Calculated properties

r²SCAN run on K5PdSb2 (space group R-3m) finished: mass per unit volume = 3.14 g/cc, E_compound − E_competing phases = 40 meV per atom, E_coh = 2.18 eV/atom, electronic density of states at the Fermi level N(E_F) = 0.25 per eV per atom